Computed values

α-aluminum(III) oxide (space group R-3c, rhombohedral), complex formed by a missing O atom and Zn substituting for Al, charge 0, spin 1/2, about C1 symmetry, nucleus: Al with 5 O at 1.79 to 1.98 Å, 2.79 Å from the atom with the most spin by HSE06 hybrid DFT (remark: the isotropic part lacks core polarization) -> principal ²⁷Al hyperfine value (smallest in size) 17.7 MHz, principal ²⁷Al hyperfine value (middle in size) 17.8 MHz, principal ²⁷Al hyperfine value (largest in size) 32.7 MHz
w-aluminium nitride, complex formed by Hf substituting for Al and Be substituting for Al, charge -1, spin 1/2, about C1 symmetry, nucleus: Al with 4 N at 1.87 to 1.90 Å, 3.35 Å from the atom with the most spin by HSE06 hybrid DFT (remark: the isotropic part lacks core polarization) -> principal ²⁷Al hyperfine value (smallest in size) 39.1 MHz, principal ²⁷Al hyperfine value (middle in size) 39.2 MHz, principal ²⁷Al hyperfine value (largest in size) 45.4 MHz
cubic diamond (carbon), complex formed by substitutional Sn and substitutional Al, charge 0, spin 1/2, about Cs symmetry, nucleus: Al with 9 C at 1.76 to 2.25 Å and 1 Sn at 2.32 Å, part of the defect, 1.76 Å from the atom with the most spin by HSE06 hybrid DFT (remark: the isotropic part lacks core polarization) -> principal ²⁷Al hyperfine value (smallest in size) -36.8 MHz, principal ²⁷Al hyperfine value (middle in size) -61.3 MHz, principal ²⁷Al hyperfine value (largest in size) -62.9 MHz
hafnon (hafnium(IV) silicate), complex formed by La substituting for Hf and Al substituting for Si, charge -1, spin 1/2, about C1 symmetry, nucleus: Al with 4 O at 1.69 to 1.75 Å, part of the defect, 1.75 Å from the atom with the most spin by HSE06 hybrid DFT (remark: the isotropic part lacks core polarization) -> principal ²⁷Al hyperfine value (smallest in size) -24.0 MHz, principal ²⁷Al hyperfine value (middle in size) -27.1 MHz, principal ²⁷Al hyperfine value (largest in size) -28.0 MHz
rutile germanium(IV) oxide (space group P42/mnm, tetragonal), complex formed by Al substituting for Ge and Al substituting for Ge, charge -1, spin 1/2, about Cs symmetry, nucleus: Al with 6 O at 1.84 to 2.01 Å, part of the defect, 2.01 Å from the atom with the most spin by HSE06 hybrid DFT (remark: the isotropic part lacks core polarization) -> principal ²⁷Al hyperfine value (smallest in size) -10.9 MHz, principal ²⁷Al hyperfine value (middle in size) -13.7 MHz, principal ²⁷Al hyperfine value (largest in size) -13.9 MHz
ordered Hf0.5Zr0.5O2 (space group Pc, monoclinic), complex formed by N substituting for O and Al substituting for Hf, polar orthorhombic phase, Hf and Zr in alternate (001) planes, charge +1, spin 1/2, on the O site with 2 Hf and 1 Zr at a mean 2.11 Å, about C1 symmetry, nucleus: Al with 4 O at 1.81 to 2.00 Å and 1 N at 1.93 Å, part of the defect, 1.93 Å from the atom with the most spin by HSE06 hybrid DFT (remark: the isotropic part lacks core polarization) -> principal ²⁷Al hyperfine value (smallest in size) -32.0 MHz, principal ²⁷Al hyperfine value (middle in size) -33.6 MHz, principal ²⁷Al hyperfine value (largest in size) -34.6 MHz